First-principles data

When the Rb₂PdH₄(100) surface (I4/mmm) (6.0 Å slab) is calculated with PET-OMAD-S (machine-learned potential), the γ_surf is 0.20 J m⁻².

When the Li₂AuSn₂(001) surface (I4₁/amd) (14.7 Å slab) is calculated with PET-OMAD-S (machine-learned potential), the γ_surf is 0.90 J m⁻².

When the Pt₃Ag(11-20) surface (R-3m) (6.9 Å slab) is calculated with HISS (remark: doubtful: it includes the strain energy of another functional's geometry), the γ_surf is 1.69 J m⁻².

When the (110) surface of MnPdGa2 (P4/mmm) (3.9 Å film) is calculated with HSE12s (remark: doubtful: it includes the strain energy of another functional's geometry), the γ_surf is 0.71 J m⁻².

When the Cs₂WBr₆(111) surface (Fm-3m) (12.2 Å slab) is calculated with rVV10 (remark: doubtful: it includes the strain energy of another functional's geometry), the γ_surf is 0.20 J m⁻².

When the Mg₂NiO₃(11-20) surface (P-3m1) (7.5 Å slab) is calculated with HSE06, the γ_surf is 2.30 J m⁻².

When the (010) surface of Zr6IrCu5 (Cmmm) (13.6 Å film) is calculated with PET-OMat-S (machine-learned potential) (remark: doubtful: the cells may differ in a second way, such as a distortion that only some of them made, so their differences needn't come from the stated change), the γ_surf is 1.45 J m⁻².

We ran PBEsol on the Pd₁₃Sn₂(001) surface (P-1) (15.4 Å slab) and found that its γ_surf is 1.85 J m⁻².